DFT results

- GdOs<sub>3</sub>Pb<sub>2</sub> (space group P6/mmm), under 3 GPa pressure: r²SCAN calculated electronic band gap 0.00 eV